{"compound": "surface-bound CHC on the (0001) facet of cobalt", "system": "surface cell area 0.85 nm²", "method": "RPBE//rev-vdW-DF2", "remark": "not checked against measurements", "mean formation energy per adsorbate at 8.2 per nm², against CH4(g) and H2(g) [eV]": 3.93}
{"compound": "Ir", "space_group": "Fm-3m, No. 225", "system": "Sb_Ir at the unstable stacking fault along the 1/6[11-2] slip path on (111)", "method": "PBEsol on r2SCAN geometries", "remark": "not checked against measurements", "segregation energy at the site closest to the fault plane (negative = bound) [eV]": -0.396}
{"compound": "β-Si3N4(0001) with 6.0 NH2 and 6.0 NH per nm²", "system": "band of the Si-N stretch of NH2 bonded to Si (mixed with the motion of the slab's own bonds; 2 modes per cell) at the reacting site before the step N-H* + SiMe2(NMe2)2 → N-SiMe(NMe2)2* + CH4, 1.5 nm² cell", "method": "r2SCAN+rVV10", "remark": "such values missed their lab check in r2SCAN+rVV10", "harmonic band position averaged over modes with intensities as weights [cm⁻¹]": 837, "harmonic band position after H → D exchange [cm⁻¹]": 795}
{"compound": "fluorinated (-111)-oriented slab of monoclinic HfO2 with 18.3 × 10¹⁴ fluorine atoms per cm²", "system": "reaction Hf* + CO(g) → Hf(CO)* at a top Hf atom (originally bonded to already come out onto the surface, 6.3 Å from its site, and has 6 F), rebuilt surface, 1.31 nm² simulation cell", "method": "rev-vdW-DF2//r2SCAN+rVV10", "remark": "not checked against measurements; a state may be metastable; the surface has many rebuilt forms, and lower ones may exist; the surface is metastable, as it has a lower form", "ligand-uptake reaction energy [eV]": -0.02}
{"compound": "(-211) twin interface in monoclinic ZrO2", "method": "r2SCAN", "remark": "a lower structure may exist", "shortest O–O interatomic distance [Å]": 2.45, "d_min(O-Zr) [Å]": 1.96, "shortest Zr–Zr interatomic distance [Å]": 3.27}
{"compound": "[Ir(NH3)(H2O)5]4+ (solvent: water)", "system": "octahedral, S = 1/2", "method": "ωB97M-V/SMD//B3LYP-D4 with no outer waters", "intrinsic atomic orbital (IAO) charge of the Ir atom [e]": 1.79, "intrinsic atomic orbital charge on the ammonia ligand [e]": 0.45, "average intrinsic atomic orbital (IAO) charge per coordinated water molecule [e]": 0.35, "partial charge on the most positive H atom from intrinsic atomic orbital analysis [e]": 0.485, "net spin population (α − β) on Ir": 0.80}
{"compound": "LiNbO3-type LiTaO3", "system": "In_{Ta}", "method": "DD-RSH-CAM", "E(4+/3+) - E_VBM [eV]": 1.35, "E_CBM - E(4+/3+) [eV]": 5.27, "E(3+/1-) - E_VBM [eV]": 2.08, "E_CBM - E(3+/1-) [eV]": 4.54, "E(1-/2-) - E_VBM [eV]": 2.20, "E_CBM - E(1-/2-) [eV]": 4.42}
{"compound": "aqueous [Ru(OH)4(H2O)2]⁻ ion", "system": "octahedral, S = 1/2", "method": "ωB97M-V/SMD//B3LYP-D4 with no outer waters", "lowest Ru–hydroxide bond order (Wiberg)": 0.47, "largest Ru–O(hydroxo) Wiberg bond index": 0.62, "Wiberg bond index for Ru–O(aqua)": 0.22}
{"compound": "single gas-phase pair of neutral Br and Ag atoms", "system": "for the lowest-energy unrestricted determinant found", "method": "scalar-relativistic r2SCAN", "⟨S²⟩(R = 1.3 Å)": 0.00, "⟨S²⟩(R = 1.4 Å)": 0.00, "⟨S²⟩(R = 1.5 Å)": 0.00, "⟨S²⟩(R = 1.6 Å)": 0.00, "⟨S²⟩(R = 1.8 Å)": 0.00, "⟨S²⟩(R = 2 Å)": 0.00}
{"compound": "the reaction CH3N(CH)CH* → CH3NCH* + CH* on Al/Ir-terminated IrAl(110)", "method": "RPBE//rev-vdW-DF2", "reaction barrier measured from the adsorbed reactant [eV]": 1.60}
{"compound": "bare TiN(100) slab", "system": "reaction MoO2Cl2 → MoO2Cl2* (between the inhibitors) at a full inhibitor layer of benzotriazole (bound by benzotriazole → C6H4N3* + ½ H2; 5.0 per nm²), less one molecule per cell,, at a gas pressure of 10 Pa, in a 1.78 nm² simulation cell", "method": "transition-state theory on rev-vdW-DF2//r2SCAN+rVV10", "remark": "not checked against measurements; from a constrained structure, not a true saddle; the top may be a constrained point on the way into the layer; with estimated vibrations", "log10 of the reverse rate constant in s⁻¹ at 400 °C": -4.4, "log10 of the reaction probability per impingement at T = 400 °C": -12.8}
{"compound": "α-cristobalite SiO2(101) slab bearing 4.9 NH2 per square nanometer of surface", "system": "band of the Si-N stretch of NH2 bonded to Hf and Si (mixed with the motion of the slab's own bonds; 2 modes per cell) at the reacting site after the step N-H* + HfCl4 → N-HfCl3* + HCl, cell area 1.6 nm²", "method": "HSE06-D3(BJ)", "remark": "such values missed their lab check in r2SCAN+rVV10; one of several forms of this termination; the product may have lower forms", "harmonic band position averaged over modes with intensities as weights [cm⁻¹]": 837}
{"compound": "bare Ru(0001)", "system": "reaction Ru(EtCp)(dmpd) → C14H19Ru* + H* (by C-H scission; Ru(EtCp)(dmpd) = (2,4-dimethylpentadienyl)(ethylcyclopentadienyl)ruthenium) at a full inhibitor layer of (dimethylamino)trimethylsilane (bound by SiMe3(NMe2) → SiC5H14N* + ½ H2; 1.9 per nm²), less one molecule per cell,, 1.57 nm² cell", "method": "r2SCAN+rVV10", "remark": "an unconfirmed saddle", "dTS(C–H), reacting atoms [Å]": 1.51, "dTS(H–Ru), reacting atoms [Å]": 1.66, "dTS(C–Ru), reacting atoms [Å]": 2.07}
{"compound": "cubic Y2O3", "space_group": "Ia-3, No. 206", "system": "Pd_{Y}, Wyckoff site 8a, coordination number 6 with O ligands, mean distance 2.28 Å, each chemical potential equal to the energy per atom of the pure element", "method": "HSE06", "remark": "a hybrid suits this metal reservoir poorly; not checked against measurements", "formation energy ΔEf with the Fermi level at the center of the bandgap [eV]": 9.10, "defect charge state q (EF at midgap) [e]": -1, "charge-state +1 formation energy (EF at the VB maximum) [eV]": 7.26, "charge-state 0 formation energy (EF at the VB maximum) [eV]": 9.46, "charge-state -1 formation energy (EF at the VB maximum) [eV]": 11.93, "charge-state -2 formation energy (EF at the VB maximum) [eV]": 15.68}
{"compound": "elementary step COOH* → CO2* + H* at the Al/Sc-terminated (111) surface of Al3Sc", "method": "optB88-vdW//rev-vdW-DF2", "remark": "the same calculation in rev-vdW-DF2 missed its lab check", "reaction barrier measured from the adsorbed reactant [eV]": 0.74}
{"compound": "V_O in an W(110)/a-Al2O3/W(110) stack with 6.2 extra O atoms per nm²", "system": "in amorphous Al2O3, 3.6 Å from the outermost electrode layer at interface 2, site with 3 Al nearest neighbours, areal density 8.8×10¹³ cm⁻²", "method": "HSE06", "remark": "one site in one model; only metastable here; only its sign was checked against measurements", "change in the barrier to electrons at the gate electrode (positive when the effective work function goes up) [eV]": -0.13}
{"compound": "interstitial O in amorphous In-Ga-Zn oxide (In:Ga:Zn = 10:1:1)", "system": "at a site where it rests at charge 0 as a peroxide ion, with O bonded to In at 2.24 Å, Ga at 2.26 Å, In at 2.27 Å, and O bonded to In at 2.14 Å, In at 2.29 Å", "method": "HSE06", "remark": "a learned potential made the glass; not checked against measurements, and a related check on crystals missed; a single hole may be bound too weakly; one site in one model", "effective U of the defect [eV]": -0.67}
{"compound": "single gas-phase pair of neutral Be and Bi atoms", "system": "pair energy minus the sum of the isolated-atom energies, lowest state found", "method": "scalar-relativistic LDA", "remark": "not checked against measurements; lacks spin-orbit coupling, which matters here", "interatomic potential energy U(r) at r = 1.4 Å [eV]": 10.00, "interatomic potential energy U(r) at r = 1.5 Å [eV]": 6.173, "interatomic potential energy U(r) at r = 1.6 Å [eV]": 3.404, "interatomic potential energy U(r) at r = 1.8 Å [eV]": 0.192, "interatomic potential energy U(r) at r = 2 Å [eV]": -1.152, "interatomic potential energy U(r) at r = 2.2 Å [eV]": -1.519}
{"compound": "adsorbed CHC on Si-terminated IrSi(011), with lattice axes ordered b < a < c", "system": "surface cell area 1.57 nm²", "method": "optB88-vdW//rev-vdW-DF2", "remark": "not checked against measurements", "mean formation energy per adsorbate at 0.6 per nm², against CH4(g) and H2(g) [eV]": 3.30, "mean formation energy per adsorbate at 2.5 per nm², against CH4(g) and H2(g) [eV]": 3.26, "mean formation energy per adsorbate at 10.2 per nm², against CH4(g) and H2(g) [eV]": 3.72}
{"compound": "Y-doped tetragonal (P42/nmc) ZrO2 with Y on 6.25% of cation sites and compensating vacancies on 1.56% of O sites", "system": "polar-phase (111) in-plane lattice, ε∥ = +3%, this phase in its lowest-energy epitaxial orientation, single quasirandom Zr30Y2O63 supercell", "method": "LDA", "remark": "not checked against measurements; the tetragonal cell is distorted, and is tetragonal only on average", "smallest pseudocubic lattice constant [Å]": 5.100, "second-longest pseudocubic lattice parameter [Å]": 5.106, "longest cell edge in the pseudocubic setting [Å]": 5.201}
{"compound": "amorphous InGaZnO4 (cooled at 270 K/ps)", "system": "O atom (bonded to 1 In, 1 Ga and 1 Zn at 1.81 to 2.16 Å), defect-free, quenched sample 5", "method": "HSE06 on r2SCAN geometries", "remark": "such values missed their lab check; a learned potential made the glass; the sign means little, as η is near 1", "¹⁷O NMR quadrupolar coupling parameter C_Q [MHz]": 4.28}
{"compound": "oxygen vacancy in a stack of a-Al2O3 between two TiN(001) electrodes", "system": "2.0 Å from the outermost electrode layer at interface 2, site with 2 Al + 1 Ti nearest neighbours, areal density 8.6×10¹³ cm⁻²", "method": "LAK", "remark": "one site in one model; not checked against measurements", "defect formation energy for electrons exchanged with the electrode Fermi level, with respect to O2 molecules [eV]": 6.05, "electrode scavenging energy for this O, substituting an interior N that is pushed to or towards the interface, negative if favorable [eV]": 6.62, "energy change on transferring O from this site to a pre-existing N vacancy in the gate metal (negative if favorable) [eV]": 1.56, "energy change on moving this site's O atom to the closer interface (negative if energetically favorable) [eV]": 1.37}
{"compound": "O solute at the CSL-matched Cu(111)‖Ti(0001) interface", "system": "one solute atom per 0.66 nm², with Ti strained -0.6% and -0.6% to fit a 4:3 surface-cell match at 30° rotation", "method": "PBEsol", "remark": "the same calculation in r2SCAN missed its lab check; an idealized interface, with no sites tried inside the Ti; the conductor would break within itself first", "free-surface minus interface segregation energy per solute atom (Rice-Wang, negative = embrittling), with the solute on the Ti fracture surface [eV]": -1.57}
{"compound": "*SiH3F → *SiH2F + *H over W(110)", "method": "rev-vdW-DF2", "remark": "it probably has a faster way to split", "Si–H distance in the transition state, breaking bond [Å]": 1.95, "TS imaginary mode frequency with a frozen slab (absolute value) [cm⁻¹]": 426, "q_Bader(ads) at the TS [e]": -0.75, "zero-point vibrational energy correction to the forward reaction barrier [eV]": -0.04}
{"compound": "AbbA BaC-stacked antiparallel heterobilayer of PtSe2 on GaSe", "system": "atomic planes listed from the bottom, A/B/C for anions, layers strained to share one in-plane unit cell", "method": "LDA", "remark": "not checked against measurements", "calculated E_gap [eV]": 1.1}
{"compound": "gaseous ZnMe(CH2SiMe3)", "system": "name: methyl(trimethylsilylmethyl)zinc", "method": "PBE0-D3(BJ)//ωB97X-D3(BJ)", "remark": "not checked against measurements; more diffuse functions might bind the anion more; the ion is at best metastable", "adiabatic electron affinity (AEA) [eV]": -0.27, "anion vertical electron detachment energy (VEDE) [eV]": 0.24}
{"compound": "the aqueous cleavage of the Ge-F bond of [GeF4-F]⁻ by water", "system": "3 further explicit waters, in pure water, associative path", "method": "LC-ωPBE-D3(BJ)/SMD//B3LYP-D4", "remark": "this method missed its lab check", "activation free energy at 25 °C (largest rise from the reactants or any earlier minimum) [kJ/mol]": 59.4, "log10 k (Eyring, per bond, k in s⁻¹, 25 °C, pure water)": 2.4}
{"compound": "4H-SiC(0001), with one H on each top Si atom, after adsorbing 2.0 HCl per nm²", "system": "reaction HCl(g) → HCl(surface, split or whole), 0.98 nm² cell", "method": "HSE06//r2SCAN+rVV10", "remark": "r2SCAN+rVV10 missed its lab check on metals; a rebuilt layer, which a real surface needn't reach; on the hexagonally stacked one of this polytype's two terraces", "mean reaction energy between zero coverage and this coverage [eV]": -0.35, "mean reaction energy between 1.0 nm⁻² and this coverage [eV]": -1.36}
{"compound": "polar Pca2₁ phase of Hf0.5Zr0.5O2 with 3.12 cat.% Be and compensating vacancies on 1.56% of O sites", "system": "ε_biax = +2%, (111) film, one Zr16Hf15BeO63 SQS, monodomain, axes: 1 long, 3 along P (P = 0 in fluorite)", "method": "r2SCAN+rVV10", "remark": "not checked against measurements", "elastic constant C11 [GPa]": 289, "elastic constant C22 [GPa]": 376, "elastic constant C33 [GPa]": 370, "elastic constant C23 [GPa]": 115, "elastic constant C13 [GPa]": 80, "elastic constant C12 [GPa]": 108}
{"compound": "the reaction AlH(acac)* → AlH* + acac* on Al-terminated θ-CuAl2(001)", "system": "acac: acetylacetonate", "method": "rev-vdW-DF2", "remark": "this method puts whole depositions too far uphill; the surface itself rearranges", "reaction energy for separately adsorbed reactants and products [eV]": 0.27}
{"compound": "aqueous equilibrium [WO2F(OH)2(H2O)]⁻ ⇌ [WO3F(OH)]²⁻ + H2O + H⁺", "method": "r2SCAN-D4/SMD//B3LYP-D4 with 12 explicit outer waters", "remark": "the same calculation in ωB97M-V/SMD missed its lab check; the method's mean absolute error on like measurements is 2.6 log units", "pKa value at 25 °C": 8.9}
{"compound": "YNiGa4", "space_group": "Cmcm", "system": "r2SCAN structure, axes a < c < b", "method": "r2SCAN + Boltzmann transport with a constant relaxation time", "remark": "this method missed its lab check on Hall coefficients for a constant mean free path", "ordinary Hall coefficient for B ∥ a and ωcτ ≪ 1 at 295 K (RH < 0 for electrons) [×10⁻¹⁰ m³/C]": 1.59, "ordinary Hall coefficient for B ∥ b and ωcτ ≪ 1 at 295 K (RH < 0 for electrons) [×10⁻¹⁰ m³/C]": 2.18, "low-field ordinary Hall coeff. (295 K, B ∥ c, n-type negative) [×10⁻¹⁰ m³/C]": 2.34, "295 K ordinary Hall coeff. (low field, avg. over directions, − for electrons, + for holes) [×10⁻¹⁰ m³/C]": 2.04}